Calculated properties

We ran hybrid DFT (HSE06) on the Ta_i defect in α-aluminium oxide (R-3c) (charge +1, spin 1, about S6 symmetry, nucleus: O with 4 Al at 1.87 to 2.23 Å and 1 Ta at 2.15 Å, 2.15 Å from the atom with the most spin, mean of 6 alike) and found that its isotropic hyperfine interaction with the oxygen-17 nucleus is 1.00 MHz, its axial component of the ¹⁷O hyperfine tensor, (A∥ − A_iso)/2 is 2.50 MHz, its oxygen-17 quadrupole coupling constant (QCC) is -1.44 MHz, its η_EFG is 0.22, its ∫(ρ↑ − ρ↓) dV over the atom's Voronoi cell is 0.083 electrons and its PAW-sphere p spin population of the atom is 0.021 electrons.
We ran optB88-vdW//rev-vdW-DF2 on the Si2Cl6* → SiCl2SiCl3* + Cl* step on a CoSi(100) slab with Co/Si termination and 1.3 iPr-amd per nm² already adsorbed (1.56 nm² cell, iPr-amd: N,N'-diisopropylacetamidinate) (remark: the same calculation in rev-vdW-DF2 missed its lab check on clean surfaces' barriers) and found that its intrinsic activation energy of the surface step, from the adsorbed reactant is 0.04 eV and its saddle-point energy with respect to the gaseous reactant is -1.52 eV.
We ran RPBE on r2SCAN geometries on the La_Si defect in trimolybdenum silicide (Pm-3n) (remark: not checked against measurements) and found that its defect formation energy of dissolved La, chemical potentials fixed by bulk La and bulk Si is 6.22 eV.
We ran r2SCAN ΔSCF on r2SCAN+rVV10 geometries on a Zr atom (in C13H17O4Zr; bonded to O and 6 C, and to O of the surface) of the adsorbed product of the step O-Zr(MeCp)2(OMe)* + O3 → O-Zr(MeCp)(OMe)(MeCpO3)* (earlier: Zr(MeCp)2Me(OMe) binds at O-H and loses Me as CH4) on α-cristobalite SiO2(101) with 4.9 single silanols per nm² (coverage 0.61 per nm²) (remark: not checked against measurements; the product may have lower forms; less sure for a transition metal in a compound) and found that its core-level Zr 3d5/2 binding-energy shift (relative to Zr bonded to O and 11 C in gaseous Zr(MeCp)2Me(OMe)) is 1.38 eV, its initial-state part of the Zr 3d5/2 shift (relative to Zr bonded to O and 11 C in gaseous Zr(MeCp)2Me(OMe)) is 1.81 eV and its final-state (screening) part of the Zr 3d5/2 shift (relative to Zr bonded to O and 11 C in gaseous Zr(MeCp)2Me(OMe)) is -0.43 eV.
When an ordered monolayer of the thiol C11H22S (R-SH → RS* + H*, R = undec-10-enyl, H* on a surface anion) on clean rutile SnO2 (110) surface is calculated with BEEF-vdW on rev-vdW-DF2 geometries (remark: this kind of calculation missed its lab check; sensitive to the slab's thickness), the packing density with the lowest energy per molecule among 2.33, 3.11 and 4.66 is 2.33 molecules/nm².
We ran HSE06 on r2SCAN geometries on an O atom (bonded to 1 In and 2 Ga; 3.13 Å from the defect) at interstitial H (charge -1; as H on metal; nearest metals In at 1.9 Å, In at 2.3 Å, Ga at 3.0 Å, Ga at 3.1 Å and In at 3.2 Å) in amorphous In-Ga oxide (In:Ga = 2:1) (remark: such values missed their lab check; a learned potential made the glass; usually not the lowest form at this charge) and found that its NQCC C_Q for ¹⁷O is 5.48 MHz.
When vanadium diffusion via vacancies in titanium diboride (P6/mmm) (on the Ti sublattice, in a pair with one Ti vacancy) is calculated with optB86b-vdW on r2SCAN geometries (remark: the same calculation in r2SCAN missed its lab check; may not be converged with the cell's size), the Q at fixed vacancy concentration is 5.85 eV.
We ran LC-ωPBE-D3(BJ)/SMD//B3LYP-D4 on the aqueous cleavage of the Si-Si bond of SiH(OSiH3)(SiH3)-SiH3 (a cluster model of silicon's native oxide) by water (helped by NH3) (associative attack at 1 molar etchant, with 3 more water molecules included explicitly) (remark: this method missed its lab check; the change with temperature is unreliable) and found that its log10 of the Eyring rate constant per bond (s⁻¹) at 80 °C and 1 M etchant is 1.7.
We ran PBEsol at r2SCAN's lattice on the N_C–P_Si pair in 4H-carborundum (P6_3mc) (4H polytype, charge 0, Cs symmetry, local vibrational mode: the 2nd highest of 3, mostly of atoms other than the defect's P and N, in a phonon gap) (remark: its lab check passed, but had no case like this) and found that its harm. freq. is 690 cm^-1.
We ran r2SCAN+rVV10 on the ligand transfer Cl* + Hhfac → hfac* + HCl, which hands hfac to a top Cu atom (originally bonded to 3 Cl) on (110) facet of CuCl (surface unit cell of 1.60 nm²) (remark: the product has a lower form; the whole slab distorted, so it may not be the real surface) and found that its zero-point energy correction to the reaction energy, from separated reactants to separated products is -0.16 eV.
We ran DFT (r2SCAN) on one excess Sn atom in hafnium monocarbide (Fm-3m) (on a C site, having kicked out the C atom) and found that its partial charge on tin from Bader analysis is -0.47 e, its Sn site moment, m(Sn) is 0 Bohr magnetons, its V_rel is 26.8 Å3, its minimum Sn-C distance is 2.19 angstrom and its minimum Sn-Hf distance is 2.57 angstrom.
When the ligand transfer F* + SiCl2(CH3)2 → Cl* + SiFCl(CH3)2, which hands Cl to a top Zn atom (originally bonded to 4 F and 1 O) on fluorinated wurtzite ZnO(10-10), with 11.9 F per nm² (1.34 nm² cell) is calculated with ωB97M-V//r2SCAN+rVV10 (remark: not checked against measurements; the surface is metastable, as it has a lower form), the ΔE_min of the bound states found relative to the separated reactants is -1.68 eV and the energy of the separated products relative to the most strongly bound state found is 0.69 eV.
We ran DFT (PBEsol) on gold as a solute on the (110) face of molybdenum (Im-3m) (surface: vicinal (5 4 -1) (no reconstruction), step-edge direction: [1-11], terrace width: 11.5 Å, coverage: 1 Au per 8.1 Å of step, Au site: terrace adatom) (remark: converged only to about 0.04 eV) and found that its WF shift vs. the pristine surface is -0.10 eV.
We ran rev-vdW-DF2 on SiCl4* → SiCl3* + Cl* on I-precovered, Si-terminated TaSi2(10-12) (6.5 I/nm²) (1.53 nm² surface supercell) (remark: the barrier may be too high, as the path starts above the reactants' lowest state; the surface itself rearranges; the layer rearranges into a higher form than its reference, and a lower one may exist; the search may have missed a lower arrangement of the layer; DFT didn't follow the whole path) and found that its transition-state Si–Cl bond length for the bond being broken is 2.13 angstrom, its magnitude of the TS imaginary frequency with the slab atoms held fixed is 108 cm^-1, its net QTAIM charge on the adsorbate in the transition state is -0.29 e and its ZPE correction to Ea,fwd is -0.02 eV.
When a rocksalt-structured MgO/BeO superlattice with (001) interfaces (2 and 1 cation planes in turn, stress-free, space group Cm, pseudocubic axes a ≤ b, single domain at 0 K and fixed strain) is calculated with DFT (PBEsol) (remark: not checked against measurements; the rock-salt cell is probably only metastable; functionals give different forms of the rock-salt cell; functionals disagree over twofold along one direction; functionals disagree on how polar it is; r2SCAN+rVV10 misses the rise in permittivity seen in real (Be,Mg)O films), the isotropic average of the static dielectric tensor is 8.77, the static dielectric constant along the stacking direction is 9.18, the static relative permittivity along the a axis is 8.55, the εb(0) is 8.55 and the static relative permittivity along the c axis is 9.23.
When the recoil ejection of Cu from the surface of initially clean Cu(111) surface with F at a coverage of 4.6 × 10¹⁴ cm⁻² (Cu kicked along the outward surface normal, bonded to the surface by 9 Cu-Cu and 1 Cu-F bonds, 1.45 Å beneath the topmost atom, 0.66 nm² supercell, T = 0 K) is calculated with r2SCAN molecular dynamics (remark: not checked against measurements; may be off, as the trajectory didn't conserve energy well), the estimated asymptotic outward kinetic energy of Cu for an initial recoil energy of 5.57 eV is 0.09 eV.
We ran DFT (r2SCAN) on Ca diffusion via vacancies in copper dialuminide (I4/mcm) (on the Al sublattice, in a pair with one Al vacancy) (remark: not checked against measurements; an upper bound; activation energies built on it missed their lab check) and found that its activation energy for migration within the (110) plane is 2.03 eV, its upper-bound activation energy for migration in three dimensions is 2.34 eV and its highest saddle-point energy for solute jumps, relative to the most stable solute–vacancy pair is 1.47 eV.
We ran hybrid DFT (HSE06) on Si on C's site near the interface of nitrided SiO2 on the polar faces of 4H-SiC (3.1 Å into the 4H-SiC from interface 2, the C face, (000-1), of 4H-SiC against nitrided SiO2, at a site bonded to 4 Si) (remark: one site in one model; not converged with the cell's size; this method missed its lab check) and found that its effective correlation energy U (negative for negative-U behavior), charge state 0 is 2.62 eV.
When an O atom (bonded to 2 In and 2 Zn; 3.62 Å from the defect) at two interstitial H from a split H2 (charge 0; as one H on metal and a hydroxyl; the metals nearest to either H are Zn at 1.7 Å, Zn at 1.8 Å, In at 2.7 Å, Zn at 2.7 Å and Zn at 2.7 Å) in amorphous In-Ga-Zn oxide (In:Ga:Zn = 5:1:6) is calculated with DFT (r2SCAN) (remark: not checked against measurements; a learned potential made the glass; with the core hole its sign may differ), the O 1s XPS binding energy shift (initial-state approximation) referenced to the mean of all O sites in the defect-free film is 0.06 eV and the O 1s binding energy shift in the initial-state approximation, relative to the same atom without the defect is 0.25 eV.
When the reaction Si-O + H2 → Si-H + H-O of one molecule with one Si-O bond in amorphous MgSiO3 (at one 1.65 Å bond picked for a low transition state, with the attacked Si bonded to 4 O, and the leaving O to 1 Si and 2 Mg at angles of 93° and 113° to the bond) is calculated with r2SCAN+rVV10 (remark: this method missed its lab check on reaction energies; a learned potential made the glass; other bonds change too; the search is unsure in glasses with a metal), the reaction energy ΔE referenced to the isolated molecule and the bare glass, negative if favorable is 1.09 eV.
When a Zn atom (neighbours O at 1.91, 1.92, 1.93 and 2.16 Å; nearest metal Zn at 2.71 Å; 2.91 Å from the defect) at an O vacancy (charge +2; the missing O was bonded to 3 In and 1 Zn; nearest metals In at 2.3 Å, In at 2.5 Å, In at 2.6 Å, In at 2.8 Å and Zn at 2.9 Å) in amorphous ternary oxide containing indium and zinc in a mole ratio of 2 to 1 is calculated with HSE06 on r2SCAN geometries (remark: such values missed their lab check; a learned potential made the glass; includes a lasting rearrangement of the glass), the ⁶⁷Zn C_Q is 26.6 MHz and the quadrupolar asymmetry is 0.46.
When the recoil ejection of O from the surface of rearranged bare m-HfO2 (001) (O knocked outward at 0° to the surface normal, starting 2.13 Å below the highest atom, 4 O-Hf bonds to the substrate, 1.06 nm² supercell at 0 K) is calculated with r2SCAN molecular dynamics (remark: not checked against measurements), the estimated asymptotic outward kinetic energy of O for an initial recoil energy of 13.89 eV is 0.36 eV.
When SiH2I2-adsorbed hydroxylated bixbyite In2O3 (111) surface, 3.4 bridging OH groups/nm² (coverage 0.56 per nm², reacted: split into SiH2 (on O) and 2 × I (on In), 2 I-Si bonds opened) is calculated with r2SCAN+rVV10 (remark: not checked against measurements; other products may be lower), the reactive adsorption energy relative to the gas-phase molecule (negative = exothermic) is -3.79 eV.
We ran CCSD(T)//ωB97X-D3(BJ) on gaseous MgCp(SiH3) (name: (cyclopentadienyl)(silyl)magnesium) (remark: not checked against measurements) and found that its vertical ionization potential is 8.95 eV, its adiabatic ionization potential is 8.18 eV, its EA_ad is 0.17 eV and its vertical detachment energy of the anion is 0.79 eV.
When a Ta atom (in Cl3Ta; bonded to 3 Cl, and to 4 Ta of the surface) of reacted TaCl5 (split into Cl3Ta (on Ta) and 2 × Cl (on Ta)) on adsorbate-free Ta(110) (coverage = 0.81/nm2) is calculated with PBEsol ΔSCF on r2SCAN+rVV10 geometries (remark: not checked against measurements; other products may be lower; less sure for a transition metal in a compound), the XPS chemical shift of Ta 4f7/2 vs. Ta bonded to 5 Cl in TaCl5(g) (adsorbate-free surface work function added) is -5.55 eV.
We ran HSE06 on r2SCAN geometries on an O atom (bonded to 1 Ga and 3 Zn; 2.44 Å from the defect) at interstitial H (charge +1; as a hydroxyl; nearest metals Zn at 2.3 Å, Zn at 2.6 Å, In at 2.7 Å, Ga at 2.7 Å and Zn at 2.7 Å) in a-InGaZnO4 obtained at a quenching rate of 270 K ps⁻¹ (remark: such values missed their lab check; a learned potential made the glass; the sign means little, as η is near 1) and found that its NQCC C_Q for ¹⁷O is -1.63 MHz.
We ran r2SCAN+rVV10 on perovskite SrZrO3:Zn,Ta (1 Zn_Zr + 2 Ta_Zr per 8 f.u.) (stress-free P-1 structure, most stable ordering found, pseudocubic frame with a ≤ b ≤ c) (remark: this method missed its lab check) and found that its soft TO mode frequency for E ∥ a is 207 cm^-1, its soft-mode frequency along the b axis is 106 cm^-1, its frequency of the soft mode polarized along c is 198 cm^-1, its fractional soft-mode contribution to ε_ion along a is 0.12, its fraction of the b-axis ionic permittivity due to the soft mode is 0.10 and its proportion of the ionic dielectric response along c arising from the soft phonon is 0.11.
We ran PBE0-D3(BJ)/SMD//B3LYP-D4 on Hf–N bond scission by HCl(aq) in the HfF3-NHHf(OH)3 cluster model of an oxidized Hf nitride surface (1 M pre-complexed etchant, +3 explicit H2O, new metal-ligand bond forms first) (remark: this method missed its lab check; the metal has fewer neighbors than in many solids, so may react far more easily than its film; the metal may hold too few waters; ωB97M-V's barriers on metals are below measured ones; forms with a further bridge, which can be much lower, were left out) and found that its Δ‡G at 25 °C (greatest increase from the reactants or any preceding local minimum) is 60.6 kJ/mol and its log₁₀(k_TST/s⁻¹) per bond (25 °C, [preassociated etchant] = 1 M) is 2.2.
When CdTe:Cu (F-43m, N_Cu = 9.0×10²⁰ cm⁻³, 6.25% of Cd sites) (ordered neutral dopants, r2SCAN+rVV10 lattice parameters of the pristine host, spin-orbit coupling neglected) is calculated with TASK on r2SCAN geometries (remark: not checked against measurements), the Fermi level position below the VBM in a rigid-band model of the undoped host with the same number of holes is 0.199 eV and the rigid-band DOS at EF of the host at the same p-type carrier concentration is 7.1e+21 per eV per cm³.
When a single Ta adatom on Rh(111) under 1.5% of biaxial tension is calculated with RPBE (remark: not checked against measurements), the hopping diffusion barrier E_hop along the lowest-barrier direction is 0.385 eV.
When the reaction Ge-Se + NH3 → Ge-NH2 + H-Se of one molecule with one Ge-Se bond in amorphous GeSe (at one 2.51 Å bond picked for a low product, with the attacked Ge bonded to 3 Se, and the leaving Se to 2 Ge at an angle of 101° to the bond, at the transition state) is calculated with r2SCAN+rVV10 (remark: a learned potential made the glass; the attacked bond doesn't fully break), the Bader charge on the attacked Ge atom is 0.93 e, the atoms-in-molecules (AIM) net charge of the leaving selenium is -0.42 e, the Bader charge of the nitrogen from the molecule is -1.36 e and the Bader charge on the transferred H atom is 0.09 e.
We ran LAK on r2SCAN geometries on InSb:Se (F-43m, N_Se = 2.3×10²⁰ cm⁻³, 1.56% of Sb sites) (ordered neutral dopants, r2SCAN+rVV10 lattice parameters of the pristine host, spin-orbit coupling neglected) (remark: the same calculation in HSE06 missed its lab check) and found that its shift of the absorption onset to higher energy on filling the rigid bands of the undoped host with as many electrons is 0.809 eV, its optical mass m_opt of the unperturbed host bands filled to the same electron concentration is 0.165 m₀ and its bare plasma energy for the same number of electrons in the rigid bands of the undoped host is 1.37 eV.